Calculations on the (100) facet of tetragonal zirconium vanadium boride ZrV2B2 in I4/mmm, tetragonal (5.1 Å film) with PBEsol+SOC yield a surface energy of 3.39 J/m².

With optB86b-vdW, we obtain for the (11-20) facet of hexagonal NbCu2 intermetallic in P6/mmm, hexagonal (6.4 Å film) (remark: doubtful: it includes the strain energy of another functional's geometry) a surface energy of 2.42 J/m².

With r2SCAN+D3(BJ), we obtain for the (100) facet of monoclinic Cu2Ge3O8 in C2/m, monoclinic (4.8 Å film) (remark: not the ground state; doubtful: it includes the strain energy of another functional's geometry) a surface energy of 0.84 J/m².

With r2SCAN+SOC, we obtain for the (100) facet of orthorhombic ZrAsS in Immm, orthorhombic (3.6 Å film) (remark: doubtful: it includes the strain energy of another functional's geometry) a surface energy of 0.95 J/m².

With r2SCAN+D3(BJ)-ATM, we obtain for the (010) surface of YSeO3F in P21/m (10.5 Å film) a surface energy of 0.58 J/m².

Calculations on the (010) facet of orthorhombic Pb3S2Se in Immm, orthorhombic (12.0 Å film) with DFT-HSE06 yield a surface energy of 0.11 J/m².

Calculations on the (10-10) facet of hexagonal Ti3Ru2Sn3 intermetallic in P-62m, hexagonal (6.3 Å film) with AM05 (remark: doubtful: it includes the strain energy of another functional's geometry) yield a surface energy of 1.96 J/m².

Calculations on the (100) surface of HfTi4C5 in I4/m (10.3 Å film) with DFT-PBEsol yield a surface energy of 2.68 J/m².

With BEEF-vdW, we obtain for the (101) facet of tetragonal uranium copper antimonide UCuSb2 in P4/nmm, tetragonal (3.9 Å film) (remark: doubtful: it includes the strain energy of another functional's geometry) a surface energy of 0.86 J/m².

Calculations on the (11-20) surface of InAl2P2Sb in P3m1 (8.1 Å film) with DFT-r2SCAN yield a surface energy of 0.49 J/m².

With BEEF-vdW, we obtain for the (10-10) facet of trigonal PdNiSn2 intermetallic in P-3m1, trigonal (3.5 Å film) (remark: doubtful: it includes the strain energy of another functional's geometry) a surface energy of 0.98 J/m².

Calculations on the (100) facet of orthorhombic Zn2MgS2Se in Imm2, orthorhombic (5.8 Å film) with BEEF-vdW (remark: doubtful: it includes the strain energy of another functional's geometry) yield a surface energy of 0.50 J/m².

Calculations on the (001) facet of orthorhombic titanium iridium germanide TiIrGe in Pnma, orthorhombic (7.3 Å film) with DFT-r2SCAN yield a surface energy of 2.17 J/m².

Calculations on the (110) facet of tetragonal lanthanum antimonide in P4/mmm, tetragonal (11.7 Å film) with r2SCAN+rVV10 (remark: doubtful: it includes the strain energy of another functional's geometry) yield a surface energy of 0.86 J/m².

With r2SCAN+rVV10+SOC, we obtain for the (11-20) facet of trigonal potassium lead tin arsenide K2PbSnAs2 in P3m1, trigonal (8.4 Å film) (remark: doubtful: it includes the strain energy of another functional's geometry) a surface energy of 0.51 J/m².

Calculations on the (010) facet of monoclinic AlGa3BAs5 in Cm, monoclinic (5.8 Å film) with MACE-MPA-0 (machine-learned potential) yield a surface energy of 0.51 J/m².

With DFT-r2SCAN, we obtain for the (101) surface of U2SbN2 in I4/mmm (10.9 Å film) (remark: doubtful: it includes the strain energy of another functional's geometry) a surface energy of 1.22 J/m².

Calculations on the (001) facet of monoclinic V2Pd5 intermetallic in C2/c, monoclinic (10.5 Å film) with DFT-PBEsol yield a surface energy of 2.16 J/m².

Calculations on the (100) facet of tetragonal barium iridium rhodium boride BaIrRhB2 in I-4m2, tetragonal (7.8 Å film) with r2SCAN+SOC yield a surface energy of 1.54 J/m².

Calculations on the (110) facet of monoclinic Mg3ZnAl intermetallic in C2/m, monoclinic (12.5 Å film) with DFT-HSE06 (remark: doubtful: it includes the strain energy of another functional's geometry) yield a surface energy of 0.70 J/m².

With DFT-PBEsol, we obtain for the (010) facet of orthorhombic TaW2Mo intermetallic in Immm, orthorhombic (6.7 Å film) a surface energy of 3.46 J/m².

With SevenNet-l3i5 (machine-learned potential), we obtain for the (001) surface of BaCdO2 in Pnma (11.9 Å film) a surface energy of 0.69 J/m².

With WC, we obtain for the (11-20) facet of trigonal TiSiC2 in P3m1, trigonal (4.9 Å film) (remark: doubtful: it includes the strain energy of another functional's geometry) a surface energy of 2.32 J/m².

With DFT-HSE06, we obtain for the (100) facet of tetragonal NiSrGeN in P4/nmm, tetragonal (3.8 Å film) (remark: doubtful: it includes the strain energy of another functional's geometry) a surface energy of 1.04 J/m².

Calculations on the (001) surface of HfGaAl in P4/nmm (7.0 Å film) with DFT-r2SCAN yield a surface energy of 1.71 J/m².

Calculations on the (001) facet of monoclinic CoNi2Sn4 intermetallic in C2/m, monoclinic (10.0 Å film) with DFT-HSE06 (remark: doubtful: it includes the strain energy of another functional's geometry) yield a surface energy of 0.89 J/m².

Calculations on the (110) surface of LaSc5Rh4 in P4/mmm (9.1 Å film) with DFT-PBEsol yield a surface energy of 1.48 J/m².

With DFT-PBEsol, we obtain for the (100) facet of tetragonal cadmium tin selenide Cd4SnSe5 in I4/mmm, tetragonal (8.1 Å film) a surface energy of 0.36 J/m².

With vdW-DF3-opt2, we obtain for the (110) facet of tetragonal Ta5Mo4Pt intermetallic in P4/mmm, tetragonal (6.8 Å film) (remark: doubtful: it includes the strain energy of another functional's geometry) a surface energy of 2.88 J/m².

With DFT-PBEsol, we obtain for the (100) facet of orthorhombic Co2Pd2Ni3 intermetallic in Imm2, orthorhombic (6.4 Å film) a surface energy of 2.39 J/m².

With PET-OMat-S (machine-learned potential), we obtain for the (110) facet of monoclinic magnesium hafnium sulfide MgHf2S4 in C2/m, monoclinic (10.2 Å film) a surface energy of 0.73 J/m².

Calculations on the (101) surface of TaRu3Ge2 in P4/mmm (11.4 Å film) with WC (remark: doubtful: it includes the strain energy of another functional's geometry) yield a surface energy of 2.13 J/m².